{"compound": "elemental ruthenium", "space_group": "Fm-3m", "system": "compressive loading in the [110] direction, uniaxial stress state", "method": "r2SCAN", "remark": "past the first instability in r2SCAN", "elastic strain energy per atom under a compressive strain of 8% [meV atom⁻¹]": 177.0, "elastic strain energy per atom under a compressive strain of 10% [meV atom⁻¹]": 293.6, "elastic strain energy per atom under a compressive strain of 12% [meV atom⁻¹]": 446.1, "elastic strain energy per atom under a compressive strain of 14% [meV atom⁻¹]": 636.0, "elastic strain energy per atom under a compressive strain of 14.7% [meV atom⁻¹]": 712.3, "elastic strain energy per atom under a compressive strain of 15.4% [meV atom⁻¹]": 781.6}